First-principles data

[r2SCAN+rVV10] Rb2MnU2S6 (C2/m): Mn-projected spin moment magnitude from a calculation with spin-orbit coupling = 4.39 μB, U-projected spin moment magnitude from a calculation with spin-orbit coupling = 1.81 μB, net spin moment μ_S from a spin-orbit calculation = 8.76 μB per formula unit
[r2SCAN+U] Yb2CoIrO6 (C2/m): Yb-projected spin moment magnitude from a calculation with spin-orbit coupling = 0.66 μB, Co-projected spin moment magnitude from a calculation with spin-orbit coupling = 2.49 μB, Ir-projected spin moment magnitude from a calculation with spin-orbit coupling = 0.49 μB, net spin moment μ_S from a spin-orbit calculation = 0.40 μB per formula unit